Computed values

[DFT (PBEsol)] LaAgOSe [P4/nmm], +1% uniaxial strain along [001] (remark: without LO-TO splitting): maximum zone-center phonon frequency (no LO-TO splitting) = 429 1/cm
[rev-vdW-DF2] AlBN2 [#6] (remark: without LO-TO splitting): maximum zone-center phonon frequency (no LO-TO splitting) = 1388 1/cm